DFT results

CoSi (P213), randomly placed interstitial C atoms, 12.0 per 100 lattice sites, begun with parallel moments by r2SCAN on PBEsol geometries (remark: the interstitials may not be on their most stable site; the lattice partly rebuilt itself on relaxing; a cell changed shape, which a film might not allow; not fully relaxed; this functional tends to overestimate metals' moments) -> mean absolute local magnetic moment 0.06 Bohr magnetons, max. abs. site magnetic moment 0.90 Bohr magnetons